{"compound": "amorphous gallium zinc oxide with an atomic Ga:Zn ratio of 5:1", "system": "O atom (bonded to 2 Ga and 1 Zn; 2.79 Å from the defect) at an O vacancy with one H 2.1 Å away (charge -1; as H on metal; the missing O was bonded to 3 Ga; the metals nearest to the vacant site are Ga at 1.5 Å, Ga at 1.7 Å, Ga at 2.5 Å, Ga at 3.5 Å and Zn at 3.5 Å)", "method": "r2SCAN", "remark": "not checked against measurements; a learned potential made the glass; metals trap two of the electrons; without the cell's charged background, about 0.2 eV higher per unit of positive charge; with the core hole its sign may differ", "initial-state O 1s core-level shift (CLS) from the mean O binding energy in the defect-free film [eV]": -0.44, "initial-state O 1s core-level shift (CLS) from the same atom's binding energy in the pristine structure [eV]": -0.33}
{"compound": "amorphous InGaZnO_x (In/Ga/Zn molar ratio 4/1/1)", "system": "O vacancy holding two H (charge 0)", "method": "r2SCAN", "remark": "not checked against measurements; a learned potential made the glass; with the core hole its sign may differ; some sites include a lasting rearrangement of the glass", "initial-state O 1s BE shift (avg. over O within 4 Å of the defect vs. same atoms without it, avg. of 7 sites) [eV]": -0.01, "initial-state O 1s binding energy shift (averaged over O atoms within 4 Å of the defect, relative to the same atoms in the defect-free structure, minimum of 7 sites) [eV]": -0.11, "initial-state chemical shift of the O 1s binding energy (average for neighbouring O atoms up to 4 Å from the defect, relative to their own defect-free values, upper end of the range over 7 sites) [eV]": 0.05, "O 1s initial-state core-level shift, 1σ across 7 sites, per-site mean over O within 4 Å of the defect, relative to the same atoms without the defect [eV]": 0.06}
{"compound": "In2O3 (amorphous)", "system": "O atom (bonded to 4 In; 1.75 Å from the defect) at interstitial H (charge -1; as a hydroxyl; nearest metals In at 2.3 Å, In at 2.6 Å, In at 2.7 Å, In at 2.9 Å and In at 3.0 Å)", "method": "r2SCAN", "remark": "not checked against measurements; a learned potential made the glass; metals trap two of the electrons, and in HSE06 such forms are almost never as stable as charge +1; includes a lasting rearrangement of the glass; without the cell's charged background, about 0.2 eV higher per unit of positive charge; with the core hole its sign may differ", "initial-state O 1s core-level shift (CLS) from the mean O binding energy in the defect-free film [eV]": -0.02, "initial-state O 1s core-level shift (CLS) from the same atom's binding energy in the pristine structure [eV]": -0.25}
{"compound": "amorphous gallium zinc oxide with an atomic Ga:Zn ratio of 1:2", "system": "O atom (bonded to 1 Ga and 2 Zn; 3.75 Å from the defect) at an O vacancy (charge +2; the missing O was bonded to 4 Zn; nearest metals Zn at 2.4 Å, Zn at 2.5 Å, Zn at 2.7 Å, Zn at 2.8 Å and Zn at 3.2 Å)", "method": "r2SCAN", "remark": "not checked against measurements; a learned potential made the glass; without the cell's charged background, about 0.2 eV higher per unit of positive charge; with the core hole its sign may differ", "initial-state O 1s core-level shift (CLS) from the mean O binding energy in the defect-free film [eV]": -0.05, "initial-state O 1s core-level shift (CLS) from the same atom's binding energy in the pristine structure [eV]": 0.10}
{"compound": "amorphous indium gallium oxide with an atomic In:Ga ratio of 1:5", "system": "O atom (bonded to 3 Ga; 2.52 Å from the defect) at an O vacancy (charge +2; the missing O was bonded to 3 Ga; nearest metals Ga at 2.0 Å, Ga at 2.0 Å, Ga at 2.3 Å, Ga at 2.8 Å and Ga at 3.0 Å)", "method": "r2SCAN", "remark": "not checked against measurements; a learned potential made the glass; without the cell's charged background, about 0.2 eV higher per unit of positive charge; with the core hole its sign may differ", "initial-state O 1s core-level shift (CLS) from the mean O binding energy in the defect-free film [eV]": 0.53, "initial-state O 1s core-level shift (CLS) from the same atom's binding energy in the pristine structure [eV]": 0.38}
{"compound": "amorphous InGaZnO_x (In/Ga/Zn molar ratio 2/1/1)", "system": "O atom (bonded to 2 In and 1 Ga; 3.63 Å from the defect) at an O vacancy with one H 3.7 Å away (charge -1; as H on metal; the missing O was bonded to 1 In, 1 Ga and 1 Zn; the metals nearest to the vacant site are In at 2.2 Å, In at 2.6 Å, Ga at 3.3 Å, Zn at 3.6 Å and Ga at 3.8 Å)", "method": "r2SCAN", "remark": "not checked against measurements; a learned potential made the glass; it may ionize in a larger cell; metals trap two of the electrons, and in HSE06 such forms are almost never as stable as charge +1; includes a lasting rearrangement of the glass; without the cell's charged background, about 0.2 eV higher per unit of positive charge; with the core hole its sign may differ", "initial-state O 1s core-level shift (CLS) from the mean O binding energy in the defect-free film [eV]": -0.12, "initial-state O 1s core-level shift (CLS) from the same atom's binding energy in the pristine structure [eV]": 0.03}
{"compound": "amorphous InGaZnO_x (In/Ga/Zn molar ratio 2/1/2)", "system": "O atom (bonded to 2 In and 1 Ga; 2.76 Å from the defect) at an O vacancy with one H 2.9 Å away (charge -1; as H on metal; the missing O was bonded to 2 Ga and 1 Zn; the metals nearest to the vacant site are In at 2.1 Å, In at 2.1 Å, Zn at 2.2 Å, Zn at 3.3 Å and Ga at 3.4 Å)", "method": "r2SCAN", "remark": "not checked against measurements; a learned potential made the glass; it may ionize in a larger cell; metals trap two of the electrons, and in HSE06 such forms are almost never as stable as charge +1; includes a lasting rearrangement of the glass; without the cell's charged background, about 0.2 eV higher per unit of positive charge; with the core hole its sign may differ", "initial-state O 1s core-level shift (CLS) from the mean O binding energy in the defect-free film [eV]": -0.17, "initial-state O 1s core-level shift (CLS) from the same atom's binding energy in the pristine structure [eV]": 0.18}
{"compound": "amorphous InGaZnO4 generated with a cooling rate of 3 K/ps", "system": "O atom (of a hydroxyl; neighbours Ga at 1.84 Å (which has 4 O), Zn at 2.02 Å (5 O); H at 0.983 Å; 0.98 Å from the defect) at interstitial H (charge +1; as a hydroxyl; nearest metals Ga at 2.4 Å, Zn at 2.5 Å, In at 2.9 Å, Zn at 3.0 Å and Ga at 3.3 Å)", "method": "r2SCAN", "remark": "not checked against measurements; a learned potential made the glass; without the cell's charged background, about 0.2 eV higher per unit of positive charge; with the core hole its sign may differ", "initial-state O 1s core-level shift (CLS) from the mean O binding energy in the defect-free film [eV]": 0.93, "initial-state O 1s core-level shift (CLS) from the same atom's binding energy in the pristine structure [eV]": 1.22}
{"compound": "amorphous InGaZnO_x (In/Ga/Zn molar ratio 2/1/3)", "system": "O atom (bonded to 1 In, 2 Ga and 1 Zn; 3.34 Å from the defect) at interstitial H (charge -1; as H on metal; nearest metals Zn at 1.7 Å, In at 1.9 Å, Zn at 2.9 Å, Zn at 3.4 Å and Ga at 3.5 Å)", "method": "r2SCAN", "remark": "not checked against measurements; a learned potential made the glass; usually not the lowest form at this charge; includes a lasting rearrangement of the glass; without the cell's charged background, about 0.2 eV higher per unit of positive charge; with the core hole its sign may differ", "initial-state O 1s core-level shift (CLS) from the mean O binding energy in the defect-free film [eV]": 0.23, "initial-state O 1s core-level shift (CLS) from the same atom's binding energy in the pristine structure [eV]": -0.05}
{"compound": "amorphous InGaZnO_x (In/Ga/Zn molar ratio 2/3/1)", "system": "O atom (bonded to 4 In; 2.98 Å from the defect) at an O vacancy (charge +2; the missing O was bonded to 1 In and 2 Ga; nearest metals Ga at 2.0 Å, In at 2.0 Å, Ga at 3.0 Å, Ga at 3.1 Å and Ga at 3.5 Å)", "method": "r2SCAN", "remark": "not checked against measurements; a learned potential made the glass; without the cell's charged background, about 0.2 eV higher per unit of positive charge; with the core hole its sign may differ", "initial-state O 1s core-level shift (CLS) from the mean O binding energy in the defect-free film [eV]": 0.32, "initial-state O 1s core-level shift (CLS) from the same atom's binding energy in the pristine structure [eV]": 0.26}
{"compound": "amorphous InGaZnO_x (In/Ga/Zn molar ratio 5/1/6)", "system": "O atom (bonded to 2 In and 1 Zn; 2.99 Å from the defect) at an O vacancy with one H 2.7 Å away (charge -1; as H on metal; the missing O was bonded to 2 In and 2 Zn; the metals nearest to the vacant site are In at 1.7 Å, Zn at 1.9 Å, In at 2.0 Å, Zn at 2.7 Å and Ga at 3.6 Å)", "method": "r2SCAN", "remark": "not checked against measurements; a learned potential made the glass; it may ionize in a larger cell; metals trap two of the electrons, and in HSE06 such forms are almost never as stable as charge +1; without the cell's charged background, about 0.2 eV higher per unit of positive charge; with the core hole its sign may differ", "initial-state O 1s core-level shift (CLS) from the mean O binding energy in the defect-free film [eV]": -0.25, "initial-state O 1s core-level shift (CLS) from the same atom's binding energy in the pristine structure [eV]": -0.32}
{"compound": "amorphous In-Ga-Zn oxide (In:Ga:Zn = 1:4:1)", "system": "O atom (bonded to 1 In, 2 Ga and 1 Zn; 3.12 Å from the defect) at interstitial H (charge -1; as H on metal; nearest metals In at 1.8 Å, Ga at 2.2 Å, Ga at 2.5 Å, Ga at 2.7 Å and In at 2.8 Å)", "method": "r2SCAN", "remark": "not checked against measurements; a learned potential made the glass; usually not the lowest form at this charge; includes a lasting rearrangement of the glass; without the cell's charged background, about 0.2 eV higher per unit of positive charge; with the core hole its sign may differ", "initial-state O 1s core-level shift (CLS) from the mean O binding energy in the defect-free film [eV]": 0.49, "initial-state O 1s core-level shift (CLS) from the same atom's binding energy in the pristine structure [eV]": 0.15}
{"compound": "amorphous In-Ga-Zn oxide (In:Ga:Zn = 10:1:1)", "system": "O atom (neighbours In at 2.13 Å (which has 5 O), In at 2.14 Å (5 O), In at 2.29 Å (5 O), In at 2.29 Å (5 O); 2.79 Å from the defect) at an O vacancy (charge +2; the missing O was bonded to 3 In and 1 Zn; nearest metals In at 2.0 Å, Zn at 2.2 Å, In at 2.2 Å, In at 2.9 Å and Zn at 3.1 Å)", "method": "r2SCAN", "remark": "not checked against measurements; a learned potential made the glass; includes a lasting rearrangement of the glass; without the cell's charged background, about 0.2 eV higher per unit of positive charge; with the core hole its sign may differ", "initial-state O 1s core-level shift (CLS) from the mean O binding energy in the defect-free film [eV]": 0.70, "initial-state O 1s core-level shift (CLS) from the same atom's binding energy in the pristine structure [eV]": 0.68}
{"compound": "amorphous InGaZnO_x (In/Ga/Zn molar ratio 3/1/1)", "system": "O atom (bonded to 2 In, 1 Ga and 1 Zn; 2.88 Å from the defect) at interstitial H (charge -1; as a hydroxyl; nearest metals Zn at 2.5 Å, Ga at 2.7 Å, In at 2.7 Å, Zn at 2.7 Å and In at 2.9 Å)", "method": "r2SCAN", "remark": "not checked against measurements; a learned potential made the glass; it may ionize in a larger cell; metals trap two of the electrons, and in HSE06 such forms are almost never as stable as charge +1; without the cell's charged background, about 0.2 eV higher per unit of positive charge; with the core hole its sign may differ", "initial-state O 1s core-level shift (CLS) from the mean O binding energy in the defect-free film [eV]": 0.28, "initial-state O 1s core-level shift (CLS) from the same atom's binding energy in the pristine structure [eV]": -0.15}
{"compound": "amorphous indium zinc oxide with an atomic In:Zn ratio of 5:1", "system": "O atom (bonded to 4 In; 3.31 Å from the defect) at interstitial H (charge +1; as a hydroxyl; nearest metals In at 2.6 Å, In at 2.7 Å, In at 2.8 Å, In at 2.9 Å and In at 3.0 Å)", "method": "r2SCAN", "remark": "not checked against measurements; a learned potential made the glass; without the cell's charged background, about 0.2 eV higher per unit of positive charge; with the core hole its sign may differ", "initial-state O 1s core-level shift (CLS) from the mean O binding energy in the defect-free film [eV]": 0.31, "initial-state O 1s core-level shift (CLS) from the same atom's binding energy in the pristine structure [eV]": 0.06}
{"compound": "amorphous InGaZnO_x (In/Ga/Zn molar ratio 1/3/2)", "system": "O atom (bonded to 2 In, 1 Ga and 1 Zn; 3.53 Å from the defect) at an O vacancy (charge +2; the missing O was bonded to 2 In and 1 Ga; nearest metals In at 2.2 Å, Ga at 2.8 Å, In at 3.0 Å, Zn at 3.2 Å and Ga at 3.3 Å)", "method": "r2SCAN", "remark": "not checked against measurements; a learned potential made the glass; without the cell's charged background, about 0.2 eV higher per unit of positive charge; with the core hole its sign may differ", "initial-state O 1s core-level shift (CLS) from the mean O binding energy in the defect-free film [eV]": 0.04, "initial-state O 1s core-level shift (CLS) from the same atom's binding energy in the pristine structure [eV]": -0.06}
{"compound": "amorphous In-Ga-Zn oxide (In:Ga:Zn = 4:2:3)", "system": "O atom (bonded to 3 In and 1 Zn; 2.51 Å from the defect) at an O vacancy holding one H (charge -1; as H on metal; the missing O was bonded to 1 In, 1 Ga and 2 Zn; nearest metals Zn at 1.6 Å, Ga at 1.7 Å, Zn at 2.0 Å, In at 2.6 Å and Zn at 3.2 Å)", "method": "r2SCAN", "remark": "not checked against measurements; a learned potential made the glass; it may ionize in a larger cell; metals trap two of the electrons, and in HSE06 such forms are almost never as stable as charge +1; without the cell's charged background, about 0.2 eV higher per unit of positive charge; with the core hole its sign may differ", "initial-state O 1s core-level shift (CLS) from the mean O binding energy in the defect-free film [eV]": 0.30, "initial-state O 1s core-level shift (CLS) from the same atom's binding energy in the pristine structure [eV]": 0.23}
{"compound": "amorphous InGaZnO_x (In/Ga/Zn molar ratio 1/3/6)", "system": "O atom (bonded to 2 Ga and 1 Zn; 2.77 Å from the defect) at interstitial H (charge -1; as a hydroxyl; nearest metals Zn at 2.4 Å, Zn at 2.4 Å, Ga at 2.6 Å, In at 2.7 Å and Ga at 3.0 Å)", "method": "r2SCAN", "remark": "not checked against measurements; a learned potential made the glass; metals trap two of the electrons, and in HSE06 such forms are almost never as stable as charge +1; includes a lasting rearrangement of the glass; without the cell's charged background, about 0.2 eV higher per unit of positive charge; with the core hole its sign may differ", "initial-state O 1s core-level shift (CLS) from the mean O binding energy in the defect-free film [eV]": 0.11, "initial-state O 1s core-level shift (CLS) from the same atom's binding energy in the pristine structure [eV]": -0.30}
{"compound": "amorphous gallium zinc oxide with an atomic Ga:Zn ratio of 1:5", "system": "O atom (bonded to 1 Ga and 2 Zn; 3.94 Å from the defect) at interstitial H (charge -1; as a hydroxyl; nearest metals Ga at 2.3 Å, Zn at 2.6 Å, Zn at 2.7 Å, Ga at 2.7 Å and Ga at 3.4 Å)", "method": "r2SCAN", "remark": "not checked against measurements; a learned potential made the glass; metals trap two of the electrons, and in HSE06 such forms are almost never as stable as charge +1; without the cell's charged background, about 0.2 eV higher per unit of positive charge; with the core hole its sign may differ", "initial-state O 1s core-level shift (CLS) from the mean O binding energy in the defect-free film [eV]": -0.53, "initial-state O 1s core-level shift (CLS) from the same atom's binding energy in the pristine structure [eV]": -0.15}
{"compound": "amorphous In-Ga-Zn oxide (In:Ga:Zn = 1:1:2)", "system": "O atom (bonded to 1 Ga and 2 Zn; 3.20 Å from the defect) at interstitial H (charge -1; as a hydroxyl; nearest metals Zn at 2.5 Å, Zn at 2.6 Å, Zn at 2.6 Å, Zn at 2.6 Å and In at 2.7 Å)", "method": "r2SCAN", "remark": "not checked against measurements; a learned potential made the glass; it may ionize in a larger cell; metals trap two of the electrons, and in HSE06 such forms are almost never as stable as charge +1; includes a lasting rearrangement of the glass; without the cell's charged background, about 0.2 eV higher per unit of positive charge; with the core hole its sign may differ", "initial-state O 1s core-level shift (CLS) from the mean O binding energy in the defect-free film [eV]": -0.69, "initial-state O 1s core-level shift (CLS) from the same atom's binding energy in the pristine structure [eV]": -0.54}
{"compound": "amorphous indium gallium oxide with an atomic In:Ga ratio of 1:2", "system": "O atom (bonded to 2 In and 2 Ga; 2.23 Å from the defect) at an O vacancy holding one H (charge -1; as H on metal; the missing O was bonded to 1 In and 3 Ga; nearest metals Ga at 1.4 Å, Ga at 2.0 Å, Ga at 2.3 Å, In at 3.1 Å and Ga at 3.3 Å)", "method": "r2SCAN", "remark": "not checked against measurements; a learned potential made the glass; metals trap two of the electrons, and in HSE06 such forms are almost never as stable as charge +1; without the cell's charged background, about 0.2 eV higher per unit of positive charge; with the core hole its sign may differ", "initial-state O 1s core-level shift (CLS) from the mean O binding energy in the defect-free film [eV]": 0.17, "initial-state O 1s core-level shift (CLS) from the same atom's binding energy in the pristine structure [eV]": 0.27}
{"compound": "amorphous indium zinc oxide with an atomic In:Zn ratio of 1:2", "system": "O atom (bonded to 2 In and 2 Zn; 3.73 Å from the defect) at an O vacancy (charge +2; the missing O was bonded to 1 In and 3 Zn; nearest metals Zn at 2.3 Å, In at 2.4 Å, Zn at 2.8 Å, Zn at 2.9 Å and Zn at 3.0 Å)", "method": "r2SCAN", "remark": "not checked against measurements; a learned potential made the glass; without the cell's charged background, about 0.2 eV higher per unit of positive charge; with the core hole its sign may differ", "initial-state O 1s core-level shift (CLS) from the mean O binding energy in the defect-free film [eV]": -0.08, "initial-state O 1s core-level shift (CLS) from the same atom's binding energy in the pristine structure [eV]": 0.13}
{"compound": "amorphous In-Ga-Zn oxide (In:Ga:Zn = 3:2:1)", "system": "O atom (bonded to 2 In and 1 Ga; 3.78 Å from the defect) at interstitial H (charge -1; as H on metal; nearest metals Ga at 1.7 Å, In at 2.1 Å, In at 2.1 Å, In at 2.9 Å and Ga at 3.2 Å)", "method": "r2SCAN", "remark": "not checked against measurements; a learned potential made the glass; usually not the lowest form at this charge; without the cell's charged background, about 0.2 eV higher per unit of positive charge; with the core hole its sign may differ", "initial-state O 1s core-level shift (CLS) from the mean O binding energy in the defect-free film [eV]": -0.59, "initial-state O 1s core-level shift (CLS) from the same atom's binding energy in the pristine structure [eV]": 0.05}
{"compound": "amorphous indium zinc oxide with an atomic In:Zn ratio of 1:5", "system": "O atom (neighbours Zn at 2.00 Å (which has 5 O), Zn at 2.01 Å (4 O), Zn at 2.11 Å (5 O), Zn at 2.12 Å (4 O), In at 2.24 Å (6 O); 3.9 Å from the defect) at interstitial H (charge -1; as H on metal; nearest metals Zn at 1.6 Å, Zn at 1.7 Å, Zn at 2.9 Å, Zn at 3.2 Å and Zn at 3.2 Å)", "method": "r2SCAN", "remark": "not checked against measurements; a learned potential made the glass; usually not the lowest form at this charge; includes a lasting rearrangement of the glass; without the cell's charged background, about 0.2 eV higher per unit of positive charge; with the core hole its sign may differ", "initial-state O 1s core-level shift (CLS) from the mean O binding energy in the defect-free film [eV]": -0.16, "initial-state O 1s core-level shift (CLS) from the same atom's binding energy in the pristine structure [eV]": 0.52}